DFT results

According to DFT (r2SCAN), an O vacancy near the interface of amorphous HfO2 on amorphous InGaZnO4 (2.4 Å into the amorphous InGaZnO4 from interface 1) (remark: one site in one model; shallow levels aren't counted; includes a wider rearrangement of the stack; a lower structure may be missing) has a stable charge across the gap of amorphous InGaZnO4 of 2 e. According to hybrid DFT (HSE06), Al_Ga point defect close to the interface of amorphous SiO2 on amorphous InGaZnO4 (6.4 Å into the amorphous InGaZnO4 from interface 1) (remark: one site in one model; shallow levels aren't counted) has a stable charge across the gap of amorphous InGaZnO4 of 0.00 e. According to DFT (r2SCAN), O vacancy with added H near the amorphous Al2O3/amorphous InGaZnO4 interface (1.4 Å into the amorphous Al2O3 from interface 2) (remark: one site in one model; shallow levels aren't counted; the passivant doesn't stay bonded at the defect; includes a wider rearrangement of the stack; its depth differs with its charge) has a stable charge across the gap of amorphous InGaZnO4 of 3 e.